orthorhombic InNi2Sc2 (010) (Cmmm) by RPBE (remark: relaxed again to a volume 8% larger than its try's) → adsorption energy of atomic nitrogen at the GGA-RPBE level -0.92 eV
rhombohedral Ni3Sr2 (0001) (R-3m) by RPBE → adsorption energy of atomic nitrogen at the GGA-RPBE level 0.23 eV
orthorhombic Ba4Ge3Bi (001) (Amm2) by RPBE (remark: relaxed again to a volume 9% larger than its try's) → adsorption energy of atomic nitrogen at the GGA-RPBE level -0.09 eV
orthorhombic Ni2CoSc2Si (001) (Cmcm) by RPBE → adsorption energy of atomic nitrogen at the GGA-RPBE level -1.08 eV
Ca2Ir2Al (C2/c), (11-1) surface by RPBE → adsorption energy of atomic nitrogen at the GGA-RPBE level -0.12 eV
monoclinic SnSc2Nd2SiO (100) (C2/m) by RPBE → adsorption energy of atomic nitrogen at the GGA-RPBE level -0.89 eV
Ca6NiGe5 (P21/m), (001) surface by RPBE (remark: relaxed again to a volume 9% larger than its try's) → adsorption energy of atomic nitrogen at the GGA-RPBE level -0.14 eV
rhombohedral Be5Ni4Co (R-3m), slab: large by RPBE (remark: −0.91 eV on another face) → adsorption energy of atomic nitrogen at the GGA-RPBE level -1.24 eV